Zn substituting for Si (site 4 of 4) in HfTiIr2Si4 in Pm (under +2% of biaxial strain in the (001) plane (on the ordered crystal's own axes), 25% Zn) was studied in DFT (PBEsol), where its lattice constant a equals 4.782 Å, its b-axis length equals 3.942 Å, its cell length c equals 6.286 Å, its avg. dopant–NN distance (9 neighbors) equals 2.621 Å and its volumetric strain based on volume per atom equals 0.477 %.